Computed values

crystal & symmetry & case & method & remark & energy of substitution [eV] \\
\hline
Cu$_3$NbSeTe$_3$ & R3m, #160 & Cl$_\text{Se}$ defect, site fraction 1/4 & r2SCAN+D3(BJ) & - & 0.99 \\
Pd-Au-In compound Pd$_5$AuIn$_4$ & P4/mmm, #123 & Li$_\text{Au}$ defect, site fraction 1/4 & DFT-PBEsol & - & -0.73 \\
ordered PbZr$_{0.5}$Ti$_{0.5}$O$_3$ & Cm, #8 & Sb$_\text{Zr}$ defect, site fraction 1/4 & hybrid DFT (HSE06) & doubtful: it includes the strain energy of another functional's geometry & 8.11 \\
Ca3Au4 & R-3 & Zn substituting for Au (site 1 of 3), 1 in 16 & r2SCAN+SOC & doubtful: it includes the strain energy of another functional's geometry & 1.06 \\
ordered Cd$_{0.4}$Zn$_{0.6}$O & R$\bar{3}$m, #166 & In$_\text{Cd}$ defect, site fraction 1/8 & hybrid DFT (HSE06) & doubtful: it includes the strain energy of another functional's geometry & -0.08 \\
B1 UAs & - & Si$_\text{As}$ defect, site fraction 1/16 & DFT-PBEsol & - & 1.49 \\
Ga7AlAs8 & Fmm2 & In substituting for Ga (site 2 of 3), 1 in 14 & hybrid DFT (HSE06) & doubtful: it includes the strain energy of another functional's geometry & 0.35 \\
CdZn5Se4Te2 & Cm & Ga substituting for Zn (site 5 of 5), 1 in 15 & DFT (r2SCAN) & doubtful & 1.31 \\
mitrofanovite Pt3Te4 & R-3m & Ti substituting for Pt (next to 6 Te), 1 in 12 & PET-OMat-S (machine-learned potential) & - & 0.08 \\
hafnium telluride HfTe$_2$ & P6$_3$mc, #186 & Sc$_\text{Hf}$ defect, site fraction 1/8 & DFT (r2SCAN) & doubtful: it includes the strain energy of another functional's geometry & -0.64 \\
SrTeO$_3$ & P2$_1$/c, #14 & S$_\text{O}$ defect (site 3 of 3), site fraction 1/24 & hybrid DFT (HSE06) & - & 2.26 \\
barium copper oxide BaCu$_3$O$_4$ & Cmmm, #65 & Rb$_\text{Ba}$ defect, site fraction 1/4 & DFT-PBEsol & doubtful & 2.91 \\
zinc-blende AlSb & - & Br$_\text{Sb}$ defect, site fraction 1/16 & AM05 & doubtful: it includes the strain energy of another functional's geometry & 1.68 \\
magnesium carbide MgC$_2$ & P4$_2$/mnm, #136 & Pb$_\text{Mg}$ defect, site fraction 1/16 & r2SCAN+SOC & - & 4.39 \\
Zr2Ti3VC6 & P4/mmm & Ta substituting for Zr, 1 in 8 & PET-OMat-S (machine-learned potential) & - & -0.49 \\
Ti-Ta-Nb-Ru compound Ti$_3$Ta$_2$NbRu$_6$ & P$\bar{3}$m1, #164 & Zr$_\text{Ta}$ defect, site fraction 1/8 & DFT-PBEsol & - & -0.55 \\
luzonite (Cu$_3$AsS$_4$) & - & Ga$_\text{Cu}$ defect (site 1 of 2), site fraction 1/12 & r2SCAN+D4 & - & -0.05 \\
rubidium iridium oxide Rb$_3$IrO$_4$ & I4/mmm, #139 & Rh$_\text{Ir}$ defect, site fraction 1/4 & hybrid DFT (HSE06) & - & 1.42 \\
Nb-Cu compound Nb$_4$Cu$_3$ & Cmmm, #65 & Mo$_\text{Nb}$ defect (15-fold site), site fraction 1/16 & DFT-PBEsol & - & 0.42 \\
In4Al3As2Sb5 & Cm & Sn substituting for Al (next to 4 Sb), 1 in 9 & AM05 & doubtful: it includes the strain energy of another functional's geometry & 0.64 \\
MgZn$_5$S$_4$Se$_2$ & Cm, #8 & In$_\text{Zn}$ defect (site 4 of 5), site fraction 1/10 & optB88-vdW & doubtful: it includes the strain energy of another functional's geometry & 1.65 \\
GaAl$_7$N$_7$As & Pm, #6 & Sc$_\text{Al}$ defect (site 1 of 7), site fraction 1/14 & SevenNet-0 (machine-learned potential) & - & -0.82 \\
Co3Si & P63/mmc & Mg substituting for Co, 1 in 18 & r2SCAN+rVV10 & - & 0.93 \\
Cd$_2$HgSeTe$_2$ & C2, #5 & P$_\text{Te}$ defect, site fraction 1/8 & r2SCAN+D3(BJ)-ATM+SOC & doubtful: it includes the strain energy of another functional's geometry & 1.33 \\
gamma′-Ni3Al & Pm-3m & Mn substituting for Al, 1 in 8 & r2SCAN+rVV10 & - & 1.01 \\
PuRh3 & Pm-3m & Ni substituting for Rh, 1 in 24 & DFT (LDA) & doubtful: the cells may be in different spin or electronic states, so their differences needn't come from the stated change & -6.48 \\
ScTi2Fe3 & P4/mmm & W substituting for Ti, 1 in 8 & BLYP & doubtful: it includes the strain energy of another functional's geometry & 0.42 \\
Ca$_4$OCl$_6$ & P6$_3$mc, #186 & F$_\text{O}$ defect, site fraction 1/4 & DFT (LDA) & doubtful: it includes the strain energy of another functional's geometry & 2.01 \\
cesium iridium oxide Cs$_3$IrO$_4$ & I4/mmm, #139 & Rh$_\text{Ir}$ defect, site fraction 1/4 & DFT (r2SCAN) & doubtful & 1.31 \\
half-Heusler LiAlSi & - & As$_\text{Si}$ defect, site fraction 1/16 & N12 & - & -0.24 \\
AuSiAs & P1, #1 & Sn$_\text{Si}$ defect (site 2 of 2), site fraction 1/12 & hybrid DFT (HSE06) & - & 0.34 \\
GaAlPSb & Pm & Sn substituting for Al (site 1 of 3), 1 in 12 & MACE-MPA-0 (machine-learned potential) & - & 0.84 \\